Computed values

r2SCAN predicts that a Ta atom occupying a vanadium lattice site in L10 VIr (space group P4/mmm, no. 123) (1 in every 16 substituted) has a substitution energy E_sub of -0.24 eV.